Q: What does RPBE on rescaled r2SCAN geometries give for H bound to the Ta vacancy in Ta₂N (P3̄1m, No. 162) (H with 3 Ta and 1 N neighbors) (remark: not checked against measurements)?
A: The binding energy of interstitial hydrogen to the vacancy excluding ZPE (positive for attraction) is 0.67 eV and the trapping energy of interstitial hydrogen at the vacancy (positive if trapping is favourable, including r2SCAN zero-point energy) is 0.59 eV.

Task: estimate the RPBE on rescaled r2SCAN geometries result for H at a vacancy trap site in W (Pm3̄n, No. 223) (lowest-energy W site, H coordinated by 4 W).
Answer: binding energy of interstitial hydrogen to the vacancy excluding ZPE (positive for attraction) 0.87 eV and trapping energy of interstitial hydrogen at the vacancy (positive if trapping is favourable, including r2SCAN zero-point energy) 0.96 eV

Q: What does PBEsol on rescaled r2SCAN geometries give for H trapped at a vacancy of Ti in TiSi2 (Cmcm) (H next to 2 Si and 2 Ti) (remark: not checked against measurements)?
A: The binding energy of interstitial hydrogen to the vacancy excluding ZPE (positive for attraction) is 0.39 eV and the trapping energy of interstitial hydrogen at the vacancy (positive if trapping is favourable, including r2SCAN zero-point energy) is 0.41 eV.

Task: estimate the r2SCAN result for H bound to the W vacancy in W₂C (P3̄1m, No. 162) (H with 3 W and 1 C neighbors) (remark: not checked against measurements).
Answer: binding energy of interstitial hydrogen to the vacancy excluding ZPE (positive for attraction) 0.71 eV and binding energy Eb between the vacancy and the H interstitial (zero-point vibrations included, positive if binding is favourable) 0.62 eV